According to MACE-MPA-0 (machine-learned potential), Hf<sub>2</sub>InNb<sub>2</sub> in I4/mmm, #139 has a mean atomic volume of 20.4 Å³ per atom.
At the AM05 level, rock-salt NSc in Fm-3m, #225 (+3% biaxial strain parallel to (110)) shows an electronic density of states near the Fermi level (within about 0.2 eV) of 0.025 states/eV per atom.
At the HSE06 level, calcite CaCO3 in R-3c shows a calculated E<sub>gap</sub> of 7.10 eV.
At the optB88-vdW level, Cu<sub>2</sub>RbS<sub>4</sub>V in Ama2, #40 (remark: doubtful: it includes the strain energy of another functional's geometry) shows an enthalpy of formation of -0.98 eV/atom.
According to MACE-MPA-0 (machine-learned potential), AlBaO<sub>8</sub>P<sub>2</sub> in P-3m1, #164 has a mean atomic volume of 14.2 Å³ per atom.
At the G0W0+BSE level, BaMnWO6 in P312 (+2% uniaxial strain along [11-20]) shows a ground-state direct-exciton binding energy of 1.415 eV.
According to rVV10, As<sub>4</sub>Te<sub>3</sub> in R-3m, #166 (external pressure of 1.5 GPa) has a lowest zone-center optical phonon frequency (negative if imaginary) of 39.32 1/cm.
At the HSE12s level, Tl2MoO2S2 in C2/c shows a mean atomic volume of 25.8 Å³ per atom.
At the PBEsol+DMFT level, FeGa<sub>2</sub>Si in P6<sub>3</sub>/mmc, #194 (-2.4% biaxial strain parallel to (0001)) shows a largest long-lived d-shell local moment in the paramagnetic state of 0.161 μB, a largest instantaneous d-shell magnetic moment of 1.626 μB and a quasi-particle mass in units of the bare band mass of 1.170.
According to mBEEF, CaGaOP in P3m1, #156 has an enthalpy of formation of -1.79 eV/atom.
At the rigid-ion Morse (force field) level, Sr3Cr2O6 in I4/mmm shows a lowest zone-center optical phonon frequency (negative if imaginary) of 72.22 1/cm.
According to r2SCAN-L, OS<sub>8</sub>W<sub>3</sub> in Cmmm, #65 has an electronic density of states near the Fermi level (within about 0.4 eV) of 0.506 states/eV per atom.